DFT results

1. m-HfO$_2$, niobium-for-hafnium substitution (NbHf): DFT-HSE06 (remark: shallow levels aren't counted) highest thermodynamically stable charge state 1 e, lowest charge at which the defect is stable -1 e
2. wurtzite GaN in P6$_3$mc, nitrogen self-interstitial neighboring a boron-for-gallium substitution (N$_{\mathrm{i}}$–B$_{\mathrm{Ga}}$): DFT-HSE06 (remark: shallow levels aren't counted) highest thermodynamically stable charge state 3 e, lowest charge at which the defect is stable -1 e